First-principles data

## polar o-phase (Pca21) HfO2 (001) film with 6 layers of metal ions and vacuum on both sides, polar c axis, 1×2 cell, 2 OH⁻ on the P+ face and 2 H⁺ on the P− face, 2 La_Hf + 1 V_O per 52 Å² cell, La in the outermost cation layer of the P− face
LDA on r²SCAN+rVV10 geometries results
remark: not checked against measurements; includes a lasting rearrangement of the host
solution energy E_sol of La from hexagonal La2O3, with release of monoclinic HfO2: -0.874 eV per La